formula; space group; case; functional; result
intermetallic MnCo₂; Cmcm, No. 63; (0 0 1) surface, 9.7 Å slab; vdW-DF2; calculated energy band gap 0.00 eV
SrMg4Zn; Pmma; neutral Mg-on-Sr antisite, 48-atom cell; BEEF-vdW; average DOS within approximately ±0.4 eV of the Fermi level 0.482 states/eV per atom